Computed values

formula, space group, system, theory, remark, result, expt.
LaHCl2, "R3m, #160", -, r²SCAN+D3(BJ), -, volume per atom 22.7 Å³ per atom, -
Nb2CrCu, "Fm-3m, #225", -, N12-SX, -, calculated Eg 0.00 eV, -
InSb3SeTe5, "R3m, #160", -, vdW-DF2, -, volume per atom 36.4 Å³ per atom, -
ordered Mg0.75Zn0.25Se0.25Te0.75, "Cm, #8", +1.5% biaxial strain in the (100) plane, HSE06, without LO-TO splitting, highest Γ-point phonon frequency 283 cm^-1, -
Pd2CuSn4, "R-3m, #166", at 4 GPa, HISS, -, calculated Eg 0.00 eV, -
Ga2Al2In3P7, "Imm2, #44", -, LDA, doubtful: it includes the strain energy of another functional's geometry, ΔH_mix relative to Ga2Al5P7 (Imm2) and Ga2In5P7 (Imm2) 0.661 meV atom⁻¹, -
half-Heusler LiMgP, "F-43m, #216", -, LDA, -, volume per atom 17.2 Å³ per atom, -
BaZrO3 (barium zirconate), "R-3c, #167", -, GW (G₀W₀@HSE06), -, calculated Eg 5.16 eV, "BaZrO3 (cubic perovskite, Pm-3m): band gap = 5.33 eV"
SrCr2C2, "I4/mmm, #139", -, PBEsol, -, average DOS within approximately ±0.2 eV of the Fermi level 0.843 states/eV per atom; spin polarisation of the electronic states near the Fermi level -7.64 %; Hill shear modulus 47.39 GPa; Hill Young's modulus EH 121.4 GPa; C11 190.6 GPa; C12 56.95 GPa, -
LaCu3Si, "P4mm, #99", -, MACE-MPA-0 (machine-learned potential), -, Hill shear modulus 41.12 GPa; Hill Young's modulus EH 106.8 GPa; C11 148.7 GPa; C12 36.68 GPa; C13 72.97 GPa; C33 135.7 GPa, -
YAlF6, "Fm-3m, #225", -, PBEsol, -, static εr 5.4, -
MgCuCd2Se4, "I-42m, #121", -, PBEsol, -, B0 55 GPa, -
AlAs (aluminum arsenide), "P4_2/mnm, #136", -, PBEsol+D3, -, calculated Eg 1.29 eV, AlAs (phase not stated): band gap = 2.24 eV (4 K)
gamma-indium monoselenide, "R3m, #160", -0.8% uniaxial strain along [11-20], r²SCANh, -, calculated Eg (direct) 1.307 eV, "unstrained InSe (rhombohedral, R3m): smallest direct gap = 1.35 eV"
GaAsS4, I-4, -, PBEsol, without LO-TO splitting, highest Γ-point phonon frequency 402 cm^-1, -
LaAgCdSb2, P3m1, at 4 GPa, PBEsol, without LO-TO splitting, highest Γ-point phonon frequency 165 cm^-1, -